With DFT-LDA, we obtain for HgZnPI [Pmm2] (+2% biaxial (001) strain at constant perpendicular cell length) a harmonic mean of the directional hole effective masses of 0.362 m₀, a ΔE vs. the undeformed cell of 8.576 meV atom⁻¹ and an average of the two in-plane principal stresses (tension taken as positive) of 2.405 GPa.

Calculations on Pb<sub>2</sub>BiTaO<sub>6</sub> (lead bismuth tantalum oxide) [Pmm2] with r2SCAN+rVV10 (remark: doubtful) yield a harmonic mean of the directional hole effective masses of 1.485 m₀.

With vdW-DF-cx, we obtain for CrPO<sub>5</sub> [P4/n] (remark: doubtful) a harmonic mean of the directional hole effective masses of 5.774 m₀.

Calculations on Li<sub>6</sub>MoO<sub>6</sub> (lithium molybdenum oxide) [R-3] with r2SCAN meta-GGA (remark: doubtful) yield a harmonic mean of the directional hole effective masses of 1.126 m₀.

Calculations on NaLiNb2O6 [R3] (+0.75% biaxial strain in the (11-20) plane) with DFT (PBEsol) yield a harmonic mean of the directional hole effective masses of 2.671 m₀, a ΔE vs. the undeformed cell of 0.738 meV atom⁻¹ and an average of the two in-plane principal stresses (tension taken as positive) of 1.648 GPa.

With revPBE+U, we obtain for rutile-type VF<sub>2</sub> (+1% biaxial strain parallel to (001)) a harmonic mean of the directional hole effective masses of 3.166 m₀ and a highest spin magnetic moment among all atomic sites of 2.518 μ_B.

Calculations on Pb4SSeTe2 [R3m, rhombohedral] ((0001) biaxial strain, ε_∥ = +3%, ε_⊥ = 0) with rVV10 yield a harmonic mean of the directional hole effective masses of 0.120 m₀.

With GLLB-SC, we obtain for orthorhombic MgSiN2 [Pna21] (+3% biaxial strain in the (010) plane) a harmonic mean of the directional hole effective masses of 1.656 m₀.

Calculations on ZrSiO<sub>4</sub> [P2<sub>1</sub>] with DFT (PBEsol) yield a harmonic mean of the directional hole effective masses of 1.688 m₀.

Calculations on Ta2O5 [Pmmn] with mBJ (remark: doubtful) yield a harmonic mean of the directional hole effective masses of 2.829 m₀.

Calculations on MgCd<sub>4</sub>Zn<sub>3</sub>O<sub>8</sub> (magnesium cadmium zinc oxide) [Pm] (-2.4% uniaxial strain parallel to [001]) with DFT-LDA yield a harmonic mean of the directional hole effective masses of 0.288 m₀, a ΔE vs. the undeformed cell of 1.701 meV atom⁻¹ and an applied uniaxial stress (σ > 0 for tension) of -1.644 GPa.

Calculations on GeSSe [I2<sub>1</sub>2<sub>1</sub>2<sub>1</sub>] with DFT (PBE) (remark: doubtful) yield a harmonic mean of the directional hole effective masses of 1.443 m₀.

Calculations on GaAl<sub>3</sub>N<sub>4</sub> (gallium aluminum nitride) [P-43m] with SCAN yield a harmonic mean of the directional hole effective masses of 0.641 m₀.

With DFT (PBE), we obtain for AlNbO<sub>4</sub> (aluminum niobium oxide) [P-4m2] (under 5 GPa pressure) (remark: doubtful) a harmonic mean of the directional hole effective masses of 1.080 m₀.

Calculations on NaCaBr<sub>3</sub> (sodium calcium bromide) [Pm-3m] with DFT (PBEsol) yield a harmonic mean of the directional hole effective masses of 1.341 m₀.

With optB88-vdW, we obtain for ScTaO<sub>4</sub> (scandium tantalum oxide) [P2<sub>1</sub>/c] a harmonic mean of the directional hole effective masses of 1.948 m₀.

Calculations on LuGa2AlS6 [R3] (+4.5% biaxial strain in the (0001) plane, other dimensions held) with DFT (PBEsol) yield a harmonic mean of the directional hole effective masses of 0.567 m₀, a ΔE vs. the undeformed cell of 46.22 meV atom⁻¹ and an average of the two in-plane principal stresses (tension taken as positive) of 7.854 GPa.

Calculations on Cd<sub>2</sub>SSe [P3m1] (+2.25% biaxial strain parallel to (11-20)) with PBE+D3(BJ) yield a harmonic mean of the directional hole effective masses of 0.309 m₀.

Calculations on Cd<sub>2</sub>SnGeO<sub>6</sub> [R3] with DFT (PBEsol) (remark: doubtful) yield a harmonic mean of the directional hole effective masses of 2.410 m₀.

With r2SCAN+D3(BJ), we obtain for BeZn<sub>2</sub>SSe<sub>2</sub> [P3m1] a harmonic mean of the directional hole effective masses of 0.359 m₀.

Calculations on Hf<sub>2</sub>GeSiO<sub>8</sub> [C2/m] with DFT (PBEsol) yield a harmonic mean of the directional hole effective masses of 1.680 m₀.

With DFT (PBEsol), we obtain for CO2 [P3221] (at 7.5 GPa) a harmonic mean of the directional hole effective masses of 1.701 m₀.

Calculations on rhombohedral AlF<sub>3</sub> with r2SCAN meta-GGA (remark: doubtful) yield a harmonic mean of the directional hole effective masses of 3.269 m₀.

Calculations on InAlSe<sub>2</sub> (indium aluminum selenide) [Cm] (+1% uniaxial strain parallel to [100]) with GLLB-SC yield a harmonic mean of the directional hole effective masses of 0.364 m₀.